Simulation summary

r2SCAN on HSE06 geometries run on zinc-blende GaP (F-43m), O on P's site next to a vacancy of Ga, charge 0, spin 1, about C3v symmetry, nucleus: O with 3 Ga at 1.99 Å, part of the defect, 4.25 Å from the atom with the most spin finished: ¹⁷O nuclear quadrupole coupling e²Qq/h = 7.19 MHz, Voronoi atomic spin population ρ = 0.003 electrons
r2SCAN+rVV10 run on zinc blende Al0.75Sc0.25N with C on 4.17% of the anion sites and O on 4.17% of the anion sites, stress-free, one quasi-random Al36Sc12C2N44O2 cell (remark: the same calculation in HSE06 missed its lab check) finished: calculated band gap E_g (counting any defect levels) = 2.44 eV
PBEsol ΔSCF on r2SCAN geometries run on monoclinic HfO2 (P21/c), Nb on Hf's site next to interstitial N, charge +2, atom: Nb with 7 O at 2.03 to 2.19 Å and 1 N at 2.07 Å, part of the defect (remark: such values missed their lab check, which had only other elements) finished: Nb 3d core-level binding energy shift relative to substitutional Nb on the Hf site in charge state +1 = -0.10 eV
r2SCAN+rVV10 run on α-cristobalite SiO2(101) surface with 4.9 single silanol groups per nm², band of the Si-O stretch of OH bonded to Si (mixed with the motion of the slab's own bonds; bend of OH bonded to Si; 7 modes per cell) at the reacting site before the step Hf-O-H* + ZrCl4 → Hf-O-ZrCl3* + HCl (earlier: HfCl4 binds at O-H and loses Cl as HCl, then H2O replaces the grafted group's Cl with OH, releasing HCl (three times)), 1.6 nm² supercell (remark: such values missed their lab check in r2SCAN+rVV10) finished: lower end of the band's harmonic frequency range = 891 cm⁻¹, highest harmonic frequency in the band = 981 cm⁻¹
r2SCAN+rVV10 run on initially clean m-WO3(001) after O → 2 F exchange at 1.8 O sites per nm², removal of one surface atom as WO2F2(g), surface unit cell of 1.08 nm² (remark: not checked against measurements; an upper bound) finished: lowest removal energy found among the sites, with any ligands supplied by the surface = 3.94 eV
GGA-PBEsol run on Mo Σ7 (321)[-111] symmetric tilt GB (bcc) containing Ar, 1 solute atom per 0.93 nm² (remark: only its sign in r2SCAN was checked against measurements) finished: Rice-Wang strengthening energy per solute atom (positive = strengthening, negative = embrittling), solute in its most stable site on either fracture surface = -6.11 eV
GGA-PBEsol run on iridium (Ir) (Fm-3m, #225), kink in the step along [011] on the (100) surface, non-reconstructed (29 -5 3) vicinal model, 10.8 Å between kinks, 9.8 Å terraces (remark: the same calculation in r2SCAN+rVV10 missed its lab check) finished: E_kink = 302 meV, mean thermal kink spacing x_0 (independent-kink estimate, 25 °C) = 17000 nm, mean thermal kink spacing x_0 (independent-kink estimate, 200 °C) = 220 nm, mean thermal kink spacing x_0 (independent-kink estimate, 400 °C) = 25 nm
r²SCAN run on amorphous oxide of In and Ga in the atomic ratio 1:2, O atom (bonded to 3 In and 1 Ga; 3.05 Å from the defect) at interstitial H (charge +1; as a hydroxyl; nearest metals In at 2.5 Å, In at 2.5 Å, In at 2.7 Å, Ga at 2.7 Å and Ga at 2.7 Å) (remark: not checked against measurements; a learned potential made the glass; without the cell's charged background, about 0.2 eV higher per unit of positive charge; with the core hole its sign may differ) finished: initial-state O 1s core-level binding energy shift relative to the O average in the defect-free film = 0.11 eV, initial-state O 1s core-level binding energy shift relative to the same atom in the defect-free structure = 0.09 eV